Simulation summary

HISS predicts that the (110) surface of Zr₂ScMg in Pmm2 (d_slab = 5.1 Å) has a computed bandgap of 0.00 eV.